First-principles data

* Re2W2S4TeSe3 (Pm, no. 6): PBE+D3(BJ) (remark: doubtful: the cell and its end members may not have kept one structure) energy of mixing ΔE_mix (reference states: WReS2Se2 and WReS2Te2, both in space group Pm) -0.546 meV per atom